Simulation summary

[rev-vdW-DF2] CH₃OH adsorbate on Ru(101̄1): shortest bond from adsorbate O to surface Ru = 2.23 Å, longest C-H bond length within the adsorbate = 1.10 Å, C-O bond length within the adsorbate = 1.45 Å, O-H bond length within the adsorbate = 0.98 Å